DFT results

Q: What does r2SCAN on r2SCAN+rVV10 geometries give for a slab model of the tetragonal HfO₂ (112) surface (P42/nmc, free-standing, 8 cation layers) (indexed to lattice parameters 3.6, 3.6 and 5.2 Å, clean slab with relaxed in-plane lattice vectors, areas of the bulk-truncated slab) (remark: not checked against measurements)?
A: The energy of the crystal that it was cut from relative to the bulk monoclinic (P21/c) phase is 147.5 meV per cation.

Q: What does LDA on r2SCAN+rVV10 geometries give for a free-standing (100) slab of polar orthorhombic (Pca21) ZrO₂ with 2 cation layers (bulk polarization along c, pristine surfaces) (remark: not checked against measurements)?
A: The energy of the crystal that it was cut from relative to the bulk monoclinic (P21/c) phase is 40.1 meV per cation.

Q: What does HSE06 on r2SCAN+rVV10 geometries give for a free-standing (001) slab of polar orthorhombic (Pca21) Hf₀.₅Zr₀.₅O₂ with 4 cation layers (polar axis ∥ c, alternating Hf/Zr planes, 2 H₂O added per face per 26 Å², +/− faces from as-cut P) (remark: not checked against measurements)?
A: The energy of the crystal that it was cut from relative to the bulk monoclinic (P21/c) phase is 67.1 meV per cation.